DFT results

When CuNi4O5 (space group C2) is calculated with r²SCAN, the crystal density is 6.86 g/cm3, the energy above the convex hull of competing phases is 17 meV per atom and the E_coh is 4.74 eV atom⁻¹.
When Ni4MnTh (space group No. 216) is calculated with r²SCAN, the enthalpy of formation is -0.33 eV atom⁻¹.
We ran r²SCAN+rVV10 on B2 OsSi and found that its incompressibility is 325 GPa.
We ran HSE06+D3 on NHCl4 (space group P-1) and found that its calculated minimum direct band gap is 4.00 eV and its crystal density is 2.00 g/cm3.
We ran r²SCAN+D4 on GeH4 (space group I-43m) and found that its crystal density is 1.73 g/cm3 and its energy above the convex hull of competing phases is 106 meV per atom.
We ran r²SCAN on Ba2AuBi (space group Cmcm) and found that its atomic volume is 41.9 Å³ per atom.
When LiRbTe (space group No. 129) is calculated with r²SCAN+rVV10, the magnetic moment is 0.00 μB/atom.
When ordered RbMg0.5Zn0.5Br3 (space group No. 83) is calculated with HSE06 under pressure (with PBEsol's cells and pressures), the HSE06 hydrostatic gap deformation potential ∂Eg/∂ln V is -4.98 eV and the HSE06 volume deformation potential of the minimum direct band gap is -4.52 eV.
When beta-SiBr4 is calculated with r²SCAN+D4, the crystal density is 3.39 g/cm3 and the energy above the convex hull of competing phases is -123 meV per atom. Experiment gives SiBr4 (cubic, Pa-3) a density of 3.292 g/cm³ (194 K).
When Mn2MgLiS4 (space group No. 82) is calculated with r²SCAN, the enthalpy of formation is -1.19 eV atom⁻¹.
When Th3Ca3Sb2Se6 (space group No. 146) is calculated with r²SCAN+rVV10, the atomic volume is 26.5 Å³ per atom.
When Na2AgF4 (space group Cmce) is calculated with r²SCAN, the magnetic moment is 0.00 μB/atom.
We ran r²SCAN on Ir2TaLu (space group No. 225) and found that its crystal density is 17.79 g/cm3, its energy above the convex hull of competing phases is 292 meV per atom, its E_coh is 7.23 eV atom⁻¹ and its Fermi-level density of states is 0.92 per eV per atom.
We ran r²SCAN on Al3ZnNi2Sc3 (space group No. 189) and found that its incompressibility is 107 GPa.
We ran the learned potential PET-OMat, at its own relaxed structure and not DFT's on Au2IrHo6 (space group No. 189) and found that its equilibrium volume predicted by a machine-learned interatomic potential is 25.44 Å³ per atom, its MLIP formation energy (MLIP-relaxed structures) is -0.660 eV atom⁻¹ and its MLIP energy above competing phases (MLIP-relaxed structures) is 41 meV per atom.
When MnLaSiSb (space group No. 139) is calculated with r²SCAN, the magnetic moment is 0.00 μB/atom.
When TcTiO4 (space group No. 13) is calculated with r²SCAN+U, the crystal density is 5.47 g/cm3 and the energy above the convex hull of competing phases is 31 meV per atom.
When ScSrLiF6 (space group No. 163) is calculated with DD-r²SCANH with spin-orbit coupling, the DD-r²SCANH Eg(min. direct) − Eg(fundamental) is 0.02 eV.
We ran PBEsol+DMFT at 600 K, paramagnetic on PbTcO4 (space group I41/a) (double counting: following, kelvin: 600) and found that its calculated paramagnetic-phase band gap from dynamical mean-field theory is 0.0 eV, its DMFT mass enhancement 1/Z is 1.8, its Sommerfeld coefficient γ per formula unit from DMFT is 17.3 mJ/(mol K²), its maximum single-axis long-lived local moment of the paramagnetic phase from DMFT is 0.6 μB and its highest DMFT-calculated instantaneous local moment along the quantization axis is 1.74 μB.
When FeKO2 (space group No. 122) is calculated with r²SCAN linear response, the magnon bandwidth from linear-response theory is 172 meV, the Curie-Weiss temperature from linear response is -1422 K and the linear-response magnon speed is 52.2 km/s.
When BeNi2Ge (space group No. 225) is calculated with r²SCAN, the crystal density is 7.88 g/cm3, the energy above the convex hull of competing phases is 82 meV per atom, the E_coh is 4.53 eV atom⁻¹ and the Fermi-level density of states is 0.42 per eV per atom.
We ran a study of an altermagnet's splitting in HSE06 (with r²SCAN+U's k-mesh correction) on ZnMn2O4 (space group I41/a) (remark: from a coarse k-mesh) and found that its mean altermagnetic spin-splitting energy calculated with the HSE06 hybrid functional is 0.194 eV.
When SnCeBa2O6 (space group No. 87) is calculated with HSE, the calculated minimum direct band gap is 4.26 eV.
We ran r²SCAN on Sn2Ir2HfSb (space group No. 156) and found that its enthalpy of formation is -0.65 eV atom⁻¹.
We ran r²SCAN on Ga6Zn4Mg2Sr3 (space group No. 139) and found that its enthalpy of formation is -0.40 eV atom⁻¹.
We ran r²SCAN on VMo2Si6 (space group I4/mmm) (no spin) and found that its crystal density is 5.80 g/cm3, its E_coh is 5.33 eV atom⁻¹ and its Fermi-level density of states is 0.23 per eV per atom.
We ran r²SCAN on Ga6CuTh2 (space group No. 225) and found that its magnetic moment is 0.00 μB/atom.
When MnFeI2F2 (space group I4122) is calculated with r²SCAN+U, the current spin polarization along the optimal direction is 0.0 %, the max. AM spin splitting is 0.00 eV, the average altermagnetic spin splitting is 0.000 eV and the energy gain of the most stable altermagnetic configuration over the lowest non-altermagnetic one is -1.5 meV per magnetic atom.
When TcCoO3 (space group No. 146) is calculated with r²SCAN (remark: the magnetic order is undecided), the magnetic moment is 0.00 μB/atom.
We ran GGA-PBE on UAgP (space group P63/mmc) and found that its atomic volume is 20.1 Å³ per atom.
We ran r²SCAN+U+rVV10 on TiFeCl5 (space group No. 12) and found that its enthalpy of formation is -1.60 eV atom⁻¹.
We ran HSE on stannite ZnCu2GeSe4 and found that its enthalpy of formation is -0.49 eV atom⁻¹.